Calculated properties

Compound; Symmetry; System; Method; Remark; Substitution energy E_sub [eV]
Mg3Si2; P4/mbm; Al_Si center, 1/16 substitution; HSE; -; 0.32
AcAuAsH; P3m1; Ni_Au center, 1/8 substitution; GGA-PBEsol; doubtful; -0.59
TaMoRu3Pt3; P-6m2; Ni_Ru center, 1/9 substitution; GGA-PBEsol; -; 0.01
ordered Ta0.875Nb0.125C; P2/m; Si_C center (site 4 of 4), 1/16 substitution; AM05; doubtful: it includes the strain energy of another functional's geometry; 3.59
BaAg2SiSTe3; Cm; Ga substituting for Si, 1 in 4; GGA-PBEsol; -; -0.12
NbFeIrNi; Pmmm; Li_Ni center, 1/8 substitution; r²SCAN; -; 1.06
YAuOSe; Cmme; N_O center, 1/8 substitution; HSE; doubtful: it includes the strain energy of another functional's geometry; 5.02
TiSn2S2Se4; Cm; P substituting for Se (site 1 of 4), 1 in 12; r2SCAN+D3(BJ)+SOC; doubtful: it includes the strain energy of another functional's geometry; 1.94